Simulation summary

With r2SCAN, we obtain for the bcc Mo Σ13 (431)[-111] symmetric tilt grain boundary containing Ti (solute replacing Mo at 2.3 Å from the GB plane, coverage of 1 atom per 1.01 nm²) (remark: this method missed its lab check) an E_seg vs. substitutional solute in bulk Mo (E_seg < 0: segregation favored) of 0.22 eV.